Q: What does r2SCAN meta-GGA give for Rh diffusing by the vacancy mechanism in Ni$_2$Al$_3$ in P-3m1 (Al-site substitutional–vacancy pair, vacancy also on the Al site)?
A: The net Bader charge of the Rh atom in the transition state is -0.92 e, the m_Rh at the TS is 0 μB, the transition-state relaxation volume is -3.3 Å³, the minimum Rh-Ni distance at the transition state is 2.42 Å and the minimum Rh-Al distance at the transition state is 2.53 Å.

Task: estimate the r2SCAN meta-GGA result for substitutional Rh on the Mo site (Rh$_\text{Mo}$) in MoSi$_2$ (molybdenum disilicide) in I4/mmm.
Answer: net Bader charge of rhodium -0.77 e, Rh magnetic moment 0 μB, relaxation volume -1.0 Å³, shortest Rh-Si interatomic distance 2.63 Å and shortest Rh-Mo interatomic distance 3.19 Å

Task: estimate the r2SCAN meta-GGA result for an extra Rh atom in amorphous GeO2 (charge +1, mean over cells) (remark: a learned potential made the glass).
Answer: Bader net charge q$_B$ of Rh at the initial site of the migration path 0.73 e, N↑ − N↓ in the initial state of migration 1 μB, Rh nearest-neighbor distance before migration 2.13 Å and lattice strain energy of the amorphous network before the migration jump 1.38 eV

Task: estimate the r2SCAN meta-GGA result for an extra Rh atom in densified amorphous SiO2 (charge 0, mean over cells) (remark: the glass is a bond-switching model).
Answer: Bader net charge q$_B$ of Rh at the initial site of the migration path 0.04 e, N↑ − N↓ in the initial state of migration 1 μB, Rh nearest-neighbor distance before migration 1.97 Å and lattice strain energy of the amorphous network before the migration jump 5.09 eV

Q: What does r2SCAN meta-GGA give for substitutional Rh on the vanadium site (Rh$_\text{V}$) in V$_2$N (divanadium nitride) in P-31m?
A: The net Bader charge of rhodium is -0.39 e, the Rh magnetic moment is 0 μB, the relaxation volume is 2.4 Å³ and the shortest Rh-N interatomic distance is 2.01 Å.

Task: estimate the r2SCAN meta-GGA result for Rh diffusing by the vacancy mechanism in TiSi$_2$ (titanium disilicide) in Fddd (initial configuration Rh on Si site plus V(Si), ground-state pair has Rh shifted to the Ti site, cell axes ordered a < b < c).
Answer: net Bader charge of the Rh atom in the transition state -1.15 e, m_Rh at the TS 0 μB, transition-state relaxation volume 4.4 Å³, minimum Rh-Si distance at the transition state 2.34 Å and minimum Rh-Ti distance at the transition state 2.53 Å

Task: estimate the r2SCAN meta-GGA result for amorphous Zr$_2$Al$_2$O$_7$ with one added Rh atom (in the +2 charge state, mean over the most stable site of each cell) (remark: a learned potential made the glass).
Answer: Rh Bader charge 0.96 e and total magnetization 1 μB

Task: estimate the r2SCAN meta-GGA result for diffusion of interstitial Rh in TiAlN$_2$ in I4$_1$/amd (atomically ordered alloy).
Answer: net Bader charge of the Rh atom in the transition state -0.39 e, m_Rh at the TS 0 μB, transition-state relaxation volume 26.5 Å³, minimum Rh-N distance at the transition state 1.87 Å, minimum Rh-Al distance at the transition state 2.08 Å and minimum Rh-Ti distance at the transition state 2.09 Å